According to PBEsol, Y2Se2S (space group P-1) has a hole eff. mass (directional harmonic avg.) of 0.497 m0, a Hill-averaged shear modulus GH of 30.18 GPa, a Young's modulus E in the Hill approximation of 74.55 GPa, a Γ-point frequency of the computational cell's topmost phonon branch of 281.8 cm⁻¹, an energy of mixing ΔE_mix (reference states: Y₂Se₃ and Y₂S₃, both in space group C2/m) of -1.945 meV/atom and a polycrystalline Poisson's ratio ν (Hill average) of 0.235.

At the PBEsol level, Al2SiS (space group I-42d) shows a hole eff. mass (directional harmonic avg.) of 0.584 m0, a Hill-averaged shear modulus GH of 33.15 GPa, a Young's modulus E in the Hill approximation of 85.73 GPa, an elastic constant C11 of 95.68 GPa, an elastic constant C12 of 58.27 GPa and an elastic constant C13 of 52.48 GPa.

According to v2-sregTM, ScCu2AlO4 (space group P-3m1) (remark: doubtful) has a hole eff. mass (directional harmonic avg.) of 2.294 m0.

At the PBEsol level, ordered Cs₀.₈K₀.₂H (space group R3̄m) shows a hole eff. mass (directional harmonic avg.) of 0.654 m0, a Hill-averaged shear modulus GH of 7.69 GPa, a Young's modulus E in the Hill approximation of 18.60 GPa, an elastic constant C11 of 19.52 GPa and an elastic constant C12 of 5.49 GPa.